Simulation summary

monoclinic MnNi₄Ge (C2/m), (100)-oriented surface, 3.7 Å film by HSEsol (remark: doubtful: it includes the strain energy of another functional's geometry) => surface energy γ 1.97 J m⁻²